Simulation summary

When B on Si's site next to Pt on Si's site in diamond cubic Si in Fd-3m (charge 0, spin 1/2, about C3v symmetry, nucleus: Si with 3 Si at 2.37 to 2.39 Å and 1 Pt at 2.38 Å, 3.9 Å from the atom with the most spin, mean of 3 alike) is calculated with DD-PBE0 on HSE06 geometries, the net spin on the atom (in its Voronoi cell) is 0.036 electrons.

When B on Si's site next to O on C's site in 4H-SiC in P63mc (4H polytype, charge 0, spin 1/2, on the hexagonal site of C and the quasi-cubic site of Si, about Cs symmetry, nucleus: Si with 1 O at 1.85 Å and 3 C at 1.85 to 1.86 Å, 3.6 Å from the atom with the most spin, mean of 2 alike) is calculated with HSE06, the net spin on the atom (in its Voronoi cell) is 0.035 electrons, the net s spin on the atom (in its PAW sphere) is 0.002 electrons, the net p spin on the atom (in its PAW sphere) is 0.011 electrons and the net d spin on the atom (in its PAW sphere) is 0.002 electrons.

When S on the N site in β-Si<sub>3</sub>N<sub>4</sub> in P6<sub>3</sub>/m (charge -2, spin 1/2, on the N site with 3 Si at a mean 1.74 Å, about C1 symmetry, nucleus: Si with 3 N at 1.79 to 1.80 Å and 1 S at 2.21 Å, with the most spin) is calculated with HSE06 (remark: this charge is never the stable one), the net spin on the atom (in its Voronoi cell) is 0.347 electrons, the net s spin on the atom (in its PAW sphere) is 0.048 electrons, the net p spin on the atom (in its PAW sphere) is 0.094 electrons and the net d spin on the atom (in its PAW sphere) is 0.020 electrons.

When N on O's site in monoclinic HfO2 in P21/c (charge +2, spin 1/2, on the O site with 3 Hf at a mean 2.08 Å, about C1 symmetry, nucleus: Hf with 7 O at 2.03 to 2.26 Å, 3.09 Å from the atom with the most spin) is calculated with HSE06, the net spin on the atom (in its Voronoi cell) is 0.010 electrons, the net s spin on the atom (in its PAW sphere) is 0.001 electrons, the net p spin on the atom (in its PAW sphere) is 0.001 electrons and the net d spin on the atom (in its PAW sphere) is 0.007 electrons.